{"compound": "aluminum nitride (AlN)", "system": "Ge-vacancy pair (GeAl–VAl), charge +1, spin 3/2, about Cs symmetry, nucleus: Al with 4 N at 1.87 to 1.90 Å, 3.18 Å from the atom with the most spin, mean of 2 alike", "method": "HSE06", "²⁷Al quadrupolar coupling constant [MHz]": 3.93, "quadrupolar asymmetry parameter η_Q": 0.12, "Voronoi atomic spin population ρ [electrons]": 0.000, "PAW-sphere s spin population of the atom [electrons]": -0.003, "local p-channel spin population (PAW-sphere projection) [electrons]": -0.005, "d-projected spin magnetization within the atom's PAW sphere [electrons]": 0.004}
{"compound": "amorphous In-Ga-Zn oxide (In:Ga:Zn = 1:4:1)", "system": "O atom (bonded to 2 Ga and 1 Zn; 2.56 Å from the defect) at interstitial H (charge -1; as H on metal; nearest metals Ga at 1.7 Å, Zn at 1.8 Å, Ga at 2.8 Å, Ga at 3.0 Å and Ga at 3.1 Å)", "method": "r2SCAN", "remark": "not checked against measurements; a learned potential made the glass; usually not the lowest form at this charge; without the cell's charged background, about 0.2 eV higher per unit of positive charge; with the core hole its sign may differ", "initial-state oxygen 1s core-electron binding energy minus its mean value in the film without defects [eV]": -0.32, "O 1s BE shift (initial state only, same atom, defective minus pristine) [eV]": -0.23}
{"compound": "elementary step Al(CH3)2Cl* ⟶ Al(CH3)Cl* + CH3* on Al3Ta(110) (Al termination) precovered with 8.6 CH3/nm²", "system": "cell cross-section 1.4 nm^2", "method": "optB88-vdW//rev-vdW-DF2", "remark": "the same calculation in rev-vdW-DF2 missed its lab check on clean surfaces' barriers; the layer has a lower arrangement that the search missed; the layer rearranges into a higher form than its reference, and a lower one may exist; the clean surface was searched harder than the layer; it binds differently on the clean surface; the clean surface's value is doubtful", "TS energy shift, covered minus clean surface, gas-referenced [eV]": 3.59}
{"compound": "monoclinic zirconia", "space_group": "P2_1/c", "system": "In substituting for Zr (InZr), charge 0, spin 1/2, about C1 symmetry, nucleus: O with 2 Zr at 2.02 to 2.15 Å and 1 In at 2.12 Å, 3.04 Å from the atom with the most spin", "method": "HSE06", "remark": "a lower, rearranged state exists", "¹⁷O hyperfine coupling (A_xx + A_yy + A_zz)/3 [MHz]": -2.16, "¹⁷O anisotropic HFCC A_aniso (A∥ = A_iso + 2A_aniso) [MHz]": -3.40, "quadrupolar coupling constant χ of oxygen-17 [MHz]": -2.68, "quadrupolar asymmetry parameter η_Q": 0.50, "Voronoi atomic spin population ρ [electrons]": 0.018, "local p-channel spin population (PAW-sphere projection) [electrons]": 0.017}
{"compound": "gas-phase reaction Si(CH3)2(N(CH3)2)2 + Si(OH)3(Si(OH)3) → Si(CH3)2(N(CH3)2)(Si(OH)3) + Si(OH)3(N(CH3)2)", "system": "second reactant: a molecular model of an oxygen vacancy, which is an Si-Si bond; surface modeled: silica", "method": "PW6B95-D3(BJ)//ωB97X-D3(BJ)", "remark": "not checked against measurements", "ΔH_r(T = 298 K) [kJ/mol]": -7.1}
{"compound": "gaseous MnF2", "system": "name: manganese difluoride", "method": "G0W0@ωB97X-D3(BJ)//ωB97X-D3(BJ)", "remark": "not checked against measurements", "binding energy of occupied level 1 counted down from the HOMO, degenerate levels counted once [eV]": 11.7, "binding energy of occupied level 2 counted down from the HOMO, degenerate levels counted once [eV]": 12.2, "binding energy of occupied level 3 counted down from the HOMO, degenerate levels counted once [eV]": 13.8, "binding energy of occupied level 4 counted down from the HOMO, degenerate levels counted once [eV]": 14.2, "binding energy of occupied level 5 counted down from the HOMO, degenerate levels counted once [eV]": 14.4, "binding energy of occupied level 6 counted down from the HOMO, degenerate levels counted once [eV]": 15.5}
{"compound": "gaseous La(tBu)Cl2", "system": "name: (tert-butyl)dichlorolanthanum", "method": "CCSD(T)//ωB97X-D3(BJ)", "remark": "not checked against measurements", "vertical ionisation energy (VIE) [eV]": 7.83, "adiabatic ionization energy (rearranged cation) [eV]": 7.05, "vertical first electron affinity [eV]": 0.98, "adiabatic electron affinity [eV]": 1.11, "VDE (anion) [eV]": 1.16}
{"compound": "missing oxygen atom with 2 added hydrogen atoms near the GaN(0001)/Al2O3 interface", "system": "a-Al2O3/GaN(0001) Ga-face, interface 1, 1.1 Å into the a-Al2O3", "method": "HSE06", "remark": "one site in one model; one charge is only metastable; the passivant doesn't stay bonded at the defect; this method missed its lab check", "Fermi level position above the GaN VBM where the stable charge state changes between +3 and +2 [eV]": -0.08}